* Ca3Bi3As2PS3 (space group Cm): HSE06 Voigt–Reuss–Hill shear modulus 34.31 GPa, E_Hill 84.87 GPa, νH 0.237, polycrystalline longitudinal sound velocity 4.225 km/s, S-wave velocity of the polycrystalline material 2.482 km/s, ΘD (elastic) 278.5 K
* Hf5Rh4Cu (space group P4/mmm): PET-MAD-S 1.6 (machine-learned potential) Voigt–Reuss–Hill shear modulus 27.79 GPa, E_Hill 78.52 GPa, C11 170.7 GPa, C12 146.3 GPa, C13 134.2 GPa, C33 177.7 GPa
* PdRuF6 (space group R-3): SevenNet-l3i5 (machine-learned potential) Voigt–Reuss–Hill shear modulus 16.83 GPa, E_Hill 39.63 GPa, C11 37.46 GPa, C12 -0.63 GPa, C13 19.23 GPa, C33 52.86 GPa
* MgCdZn4P4 (space group C2/m): PBEsol Voigt–Reuss–Hill shear modulus 33.02 GPa, E_Hill 87.19 GPa, highest phonon frequency at q = 0 for the cell used in the calculation 310.5 cm^-1, mixing enthalpy with respect to P-3m1 MgZn2P2 and P-3m1 CdZn2P2 6.186 meV per atom, νH 0.320, polycrystalline longitudinal sound velocity 5.008 km/s
* RbCrSe2 (space group P-3m1): SevenNet-0 (machine-learned potential) Voigt–Reuss–Hill shear modulus 22.99 GPa, E_Hill 58.51 GPa, C11 78.81 GPa, C12 32.13 GPa, C13 20.24 GPa, C33 83.05 GPa
* Zn3NiO4 (space group Cmmm): MACE-MPA-0 (machine-learned potential) (remark: not the ground state) Voigt–Reuss–Hill shear modulus 76.29 GPa, E_Hill 201.9 GPa, highest phonon frequency at q = 0 for the cell used in the calculation 505.3 cm^-1, νH 0.324, polycrystalline longitudinal sound velocity 6.654 km/s, S-wave velocity of the polycrystalline material 3.399 km/s
* LaFe2PN (space group Cmcm): MACE-MPA-0 (machine-learned potential) Voigt–Reuss–Hill shear modulus 62.45 GPa, E_Hill 159.0 GPa, νH 0.273, polycrystalline longitudinal sound velocity 5.210 km/s, S-wave velocity of the polycrystalline material 2.910 km/s, ΘD (elastic) 407.0 K
* Zr3Zn2O (space group P4132): MACE-MPA-0 (machine-learned potential) Voigt–Reuss–Hill shear modulus 60.72 GPa, E_Hill 157.0 GPa, C11 202.8 GPa, C12 87.70 GPa, C44 62.93 GPa, νH 0.292